Simulation summary

- MnSnCl6 (No. 149): PBEsol (remark: not the ground state) enthalpy of formation -1.0 eV atom⁻¹
- NbFeBC (No. 129): HSE06 (remark: doubtful: it includes the strain energy of another functional's geometry) enthalpy of formation -0.2 eV atom⁻¹
- CoPt5 (C2/m): PET-OMat-S (machine-learned potential) enthalpy of formation -0.1 eV atom⁻¹
- A15 V3Al: PBEsol enthalpy of formation -0.1 eV atom⁻¹
- C11b NbSi2 (I4/mmm): PBEsol enthalpy of formation -0.6 eV atom⁻¹ [observed: NbSi2 (P6222): formation enthalpy -134.2 kJ/mol, or -0.4636 eV/atom]
- SnCdZnSe3 (No. 44): PBEsol enthalpy of formation -0.4 eV atom⁻¹
- Ba3Ga4Pb2 (No. 12): r²SCAN enthalpy of formation -0.6 eV atom⁻¹
- Pd2Ge (No. 194): r²SCAN enthalpy of formation -0.4 eV atom⁻¹